DFT results

[r2SCAN+rVV10] Si4O5N2 with an amorphous structure, reaction Si-N + HF → Si-F + H-N of one molecule with one Si-N bond, one site picked for a low-lying TS, d(Si–N) = 1.62 Å, ∠Si–N–Si = 142°, attacked Si bound to 3 N + 1 O, leaving N to 2 Si (remark: not checked against measurements; a learned potential made the glass): energy of the molecule beside the bond before it reacts (relative to the free gas and the empty glass) = -0.58 eV
[PBEsol (partly with r2SCAN force constants) + T-matrix and Boltzmann transport] wurtzite AlN (space group P63mc), Re on Al's site, neutral, 1e20 defects/cm³, averaged over directions (remark: the same calculation in r2SCAN missed its lab check): reduction of the lattice thermal conductivity at 300 K = 71 %, added thermal resistivity at 300 K = 7.8 m K/kW
[r2SCAN+rVV10] uncovered (110) face of tungsten, O atom (bonded to 3 W of the surface) of adsorbed atomic O, θ = 0.88 nm⁻²: shortest bond length O-W (to the surface) = 2.05 Å, longest bond length O-W (to the surface) = 2.06 Å, height above the adsorbate-free surface's top heavy atom = 1.2 Å
[RPBE on rev-vdW-DF2 geometries] 1H-TaS2 monolayer, free-standing, with one top-side S point vacancy and one Hf atom (remark: the same calculation in r2SCAN+rVV10 missed its lab check): binding energy (at its deepest site, against the free atom, positive if bound) = 5.87 eV, energy relative to the free atom (at the transition state for passing through) = -3.74 eV, energy relative to an adatom on the pristine sheet (at its deepest site) = 0.42 eV, energy relative to an adatom on the pristine sheet (at the transition state for passing through) = 2.55 eV
[HSE06 ΔSCF on r2SCAN geometries] alpha-quartz SiO2, selenium on the oxygen site, charge 0, atom: Si with 3 O at 1.61 to 1.62 Å and 1 Se at 2.21 Å, 2.2 Å from the defect (remark: such values missed their lab check; the frozen core may make Si's shifts 10 to 20% too large): core-level Si 2p binding-energy shift (relative to the perfect crystal) = -0.48 eV
[HISS] interstitial oxygen in amorphous indium gallium zinc oxide (In:Ga:Zn = 2:1:2), site whose q = 0 relaxed structure is a peroxide, cation distances 1.99 Å (Zn) and 1.99 Å (Zn) for one O, 1.96 Å (Zn) and 2.24 Å (In) for the other (remark: a learned potential made the glass; not checked against measurements, and a related check on crystals missed; a single hole may be bound too weakly; one site in one model; a lower form of another sort isn't counted): transition level below conduction band (0/-1) = 0.16 eV, transition level below conduction band (-1/-2) = 1.60 eV, transition level above valence band (0/-1) = 3.14 eV, transition level above valence band (-1/-2) = 1.71 eV
[CCSD(T)//ωB97X-D3(BJ)] electron-induced dipolar dissociation of gaseous WCl3Br into Cl⁻ and WCl2Br⁺ (remark: not checked against measurements; a ground state's spin is unsure): thermochemical threshold energy at 0 K = 8.38 eV
[r2SCAN ΔSCF] Hf1 O4 Zr1 (space group Pc), hydrogen–aluminum complex (H_{i}–Al_{Hf}), polar orthorhombic phase, Hf and Zr in alternate (001) planes, charge -2, atom: Al with 6 O at 1.89 to 2.11 Å, part of the defect (remark: such values missed their lab check, which had only other elements): core-level Al 2p binding-energy shift (relative to Al on Hf's site at charge -1) = -0.16 eV, initial-state part of the Al 2p shift (relative to Al on Hf's site at charge -1) = -0.16 eV, final-state (screening) part of the Al 2p shift (relative to Al on Hf's site at charge -1) = 0.00 eV
[rev-vdW-DF2] fluorinated β-Ga2O3(010), with 2.9 terminal F and 8.7 bridging F per nm², band of the antisymmetric Ga-F stretch of F bonded to two Ga (mixed with the skeletal bend at Ga bonded to two F and three O; 4 modes per cell), in-plane cell area of 1.4 nm²: mean length of the stretching bonds = 1.870 Å
[r2SCAN molecular dynamics] Cl-terminated Si(100)-(2×1) (one Cl per dimer atom), one impact of a neutral 25 eV Ar atom, incident along the normal, aimed at a point 0.1 Å from the highest Si atom, on a line that passes 0.75 Å from Cl 1.9 Å above the top and 0.10 Å from Si at the top, slab at 0 K, depths below the host's highest atom, negative above it (remark: one trajectory, not a mean): gain in potential energy (at 347.3 fs) = 11.64 eV, gain in potential energy (at 431.3 fs) = 10.55 eV
[CCSD(T)//ωB97X-D3(BJ)] the gas-phase dissociative ionization e⁻ + TiH3 → TiH2 + H⁺ + 2 e⁻ (remark: not checked against measurements): thermochemical threshold energy at 0 K = 16.25 eV
[detailed balance with unit sticking on optB88-vdW//rev-vdW-DF2] AlCl2I adsorbed on Al/Ir-terminated IrAl(110) (remark: the same calculation in rev-vdW-DF2 missed its lab check on binding energies): log10 of the desorption rate constant in s⁻¹ (200 °C) = -10.3, log10 of the desorption rate constant in s⁻¹ (300 °C) = -5.6, log10 of the desorption rate constant in s⁻¹ (400 °C) = -2.3
[r2SCAN] CoSi2 (fluorite, C1), Σ11 (113)[1-10] symmetric tilt GB, Al on Co site, Co-site substitution, d = 3.6 Å from the GB plane, GB area per solute 0.94 nm² (remark: not checked against measurements): segregation energy from a substitutional site in bulk CoSi2 (negative if bound) = -0.29 eV
[r2SCAN on r2SCAN+rVV10 geometries] Ge(100)-(2×1), with one Cl on each dimer atom, surface Cl atom (bonded to Ge; level with the surface's top heavy atom; one of 8 alike): Bader charge of Cl (ground state) = -0.50 e, Bader charge of Cl (with the core hole, counting its charge) = 0.10 e
[r2SCAN] low-density amorphous structure of InGaZnO4 at 5.53 grams per cubic centimetre, O atom (neighbours Ga at 1.82 Å (which has 4 O), Zn at 1.86 Å (4 O), Zn at 1.99 Å (3 O); 2.78 Å from the defect) at interstitial H (charge -1; as H on metal; nearest metals Zn at 1.7 Å, Zn at 1.7 Å, Ga at 3.3 Å, Zn at 3.5 Å and In at 3.7 Å) (remark: such values missed their lab check; a learned potential made the glass; usually not the lowest form at this charge): quadrupole coupling C_Q of ¹⁷O = 4.53 MHz, field-gradient asymmetry η = 0.06
[rev-vdW-DF2] surface-bound P2 on PtSi (011) in the b < a < c axis setting, Si-terminated: shortest bond from adsorbate P to surface Si = 2.22 Å, shortest bond from adsorbate P to surface Pt = 2.53 Å, P-P bond length within the adsorbate = 2.30 Å
[r2SCAN+rVV10] perovskite-type SrTiO3 co-doped on the Ti sublattice with 1 Mg and 1 W per 4 formula units, stress-free P-1 structure, most stable ordering found, pseudocubic frame with a ≤ b ≤ c (remark: this method missed its lab check; its symmetry isn't settled; omits the quantum motion that keeps real SrTiO3 non-polar): soft-mode frequency along a = 75 cm-1, soft-mode frequency along b = 75 cm-1, soft-mode frequency along c = 81 cm-1, soft-mode share of the ionic permittivity along a = 0.29, soft-mode share of the ionic permittivity along b = 0.43, soft-mode share of the ionic permittivity along c = 0.83
[RPBE] Co at the (10-11)[1-210] symmetric tilt grain boundary in hcp Ru, 1.52 solute atoms per nm² (remark: the same calculation in r2SCAN missed its lab check): segregation energy from its most stable site in bulk Ru (negative if bound) (most stable site) = -0.37 eV
[ωB97X-D3(BJ)] gaseous SnH2I⁺, singlet, cation of: dihydridoiodotin: zero-point energy = 0.374 eV
[CCSD(T)//PBE0-D3(BJ)] gas-phase reaction cyclo[CH2CH2CH2CH2CHCH] → cyclo[CH2CH2CHCH2CHCH] + H (remark: not checked against measurements): reaction enthalpy at 298 K = 413.2 kJ/mol
[PBEsol] diamond (C), substitutional germanium dopant, neutral charge state: distance from Ge to C (the 4 nearest C) = 1.78 Å, stretching force constant between Ge and C (the 4 nearest C) = 30.2 eV/Å²
[r2SCAN] 4H-SiC, magnesium on the silicon site, k configuration on the Si sublattice, M(q = -1) = 1 μ_B, M(q = -2) = 0 μ_B (remark: such values missed their lab check): relaxation energy (charge -1, from the geometry of charge -2) = 0.20 eV, Huang Rhys factor (charge -1, from the geometry of charge -2) = 2.7, effective phonon energy (charge -1, along the -1/-2 configuration coordinate) = 55 meV, relaxation energy (charge -2, from the geometry of charge -1) = 0.29 eV, Huang Rhys factor (charge -2, from the geometry of charge -1) = 3.7, effective phonon energy (charge -2, along the -1/-2 configuration coordinate) = 69 meV
[LAK + Boltzmann transport with a constant relaxation time] Ag1 Mg1 Y1 (space group P-62m), crystal structure from r2SCAN (remark: the same calculation in r2SCAN missed its lab check on Hall coefficients for a constant mean free path; so anisotropic that a polycrystal's value can lie far from the mean): ordinary weak-field Hall coefficient at 295 K (negative if electron-like) (field along a) = 3.63 ×10⁻¹⁰ m³/C, ordinary weak-field Hall coefficient at 295 K (negative if electron-like) (field along c) = 6.08 ×10⁻¹⁰ m³/C, ordinary weak-field Hall coefficient at 295 K (negative if electron-like) (averaged over directions) = 4.45 ×10⁻¹⁰ m³/C
[PBEsol + Boltzmann transport with a constant mean free path] Lu1 Ni4 P2 (space group P42/mnm), crystal structure from r2SCAN (remark: the same calculation in r2SCAN missed its lab check): ordinary weak-field Hall coefficient at 295 K (negative if electron-like) (field along a) = 1.03 ×10⁻¹⁰ m³/C, ordinary weak-field Hall coefficient at 295 K (negative if electron-like) (field along c) = 5.89 ×10⁻¹⁰ m³/C, ordinary weak-field Hall coefficient at 295 K (negative if electron-like) (averaged over directions) = 2.65 ×10⁻¹⁰ m³/C
[PBEsol] layered hexagonal (held flat) Al0.83Sc0.17N with Ga on 16.7% of the cation sites, stress-free, one quasi-random Al32Sc8Ga8N48 cell (remark: not checked against measurements): energy relative to the wurtzite phase = 167.9 meV per formula unit
[transition-state theory on rev-vdW-DF2//r2SCAN+rVV10] native oxide of tungsten, modeled as amorphous WO3 with 4.1 OH per nm², reaction Mo(CO)6 → Mo(CO)5* + CO, 10 Pa gas pressure, 1.46 nm² cell (remark: this method missed its lab check on sticking probabilities; an approximate top, which may be no true saddle; one patch of a glass that a learned potential made): log10 of the net rate per site in s⁻¹, ignoring competing reactions (150 °C) = -9.6, log10 of the net rate per site in s⁻¹, ignoring competing reactions (250 °C) = -7.8, log10 of the net rate per site in s⁻¹, ignoring competing reactions (350 °C) = -6.4, log10 of the net rate per site in s⁻¹, ignoring competing reactions (450 °C) = -5.5
[PBEsol] tetragonal (P42/nmc) ZrO2 doped with 6.25 at.% Ge (cation basis), epitaxial constraint: polar phase (001), biaxial strain -1%, orientation of lowest energy for this phase, 1 SQS, Zr30Ge2O64 (remark: not checked against measurements): computed band gap (counting any defect levels) = 4.17 eV
[a collision-limit estimate on CCSD(T)//PBE0-D3(BJ)] gas-phase reaction AlMe3(PMe3) → AlMe3 + PMe3 (remark: not checked against measurements): log10 of an upper bound on the high-pressure rate constant in s⁻¹ (200 °C) = 8.6, log10 of an upper bound on the high-pressure rate constant in s⁻¹ (300 °C) = 10.2, log10 of an upper bound on the high-pressure rate constant in s⁻¹ (400 °C) = 11.3
[r2SCAN + spin-orbit coupling] H2 Na1 Pd3 (space group Cmmm), r2SCAN-optimized geometry with lattice parameters c < a < b: ballistic conductance per area (across the (001) plane) = 0.626 ×10¹⁵ S/m², ballistic conductance per area (across the (100) plane) = 0.362 ×10¹⁵ S/m², ballistic conductance per area (across the (010) plane) = 0.443 ×10¹⁵ S/m², ballistic conductance per area (across the (110) plane) = 0.370 ×10¹⁵ S/m², ballistic conductance per area (across the (101) plane) = 0.584 ×10¹⁵ S/m², ballistic conductance per area (across the (011) plane) = 0.604 ×10¹⁵ S/m²
[LDA] perovskite SrTiO3 with 2 La for Sr and 2 Ga for Ti in 8 formula units, one quasi-random cell, stress-free, space group Amm2, pseudocubic axes a ≤ b ≤ c (remark: the same calculation in PBEsol on the r2SCAN+rVV10 structure missed its lab check): optical permittivity along a = 5.82, optical permittivity along b = 5.79, optical permittivity along c = 5.79
[transition-state theory on r2SCAN+rVV10] Cu2O(100) model of the Cu native oxide, with 5.6 bridging OH sites per nm², reaction Ru(cymene)(chd) → Ru(cymene)* + chd (with one of the surface's OH pulled off it and onto the Ru in the product's settled form; Ru(cymene)(chd) = (1,3-cyclohexadiene)(p-cymene)ruthenium), 10 Pa gas pressure, 1.43 nm² cell (remark: this method missed its lab check on sticking probabilities; a higher saddle may lie on the way; a lower path may exist; the saddle may be that of another motion; with estimated vibrations): log10 of the reverse rate constant in s⁻¹ (250 °C) = 1.4, log10 of the reaction probability per collision (250 °C) = -19.7
[r2SCAN] amorphous InGaZnO_x (In/Ga/Zn molar ratio 1/1/2), O atom (neighbours Ga at 1.81 Å (which has 4 O), Zn at 2.04 Å (4 O), Zn at 2.14 Å (4 O), In at 2.15 Å (6 O); 2.49 Å from the defect) at interstitial H (charge -1; as H on metal; nearest metals Zn at 1.7 Å, Zn at 1.7 Å, Ga at 2.5 Å, Zn at 3.0 Å and Ga at 3.2 Å) (remark: such values missed their lab check; a learned potential made the glass; usually not the lowest form at this charge; the sign means little, as η is near 1): quadrupole coupling C_Q of ¹⁷O = -3.98 MHz, field-gradient asymmetry η = 0.99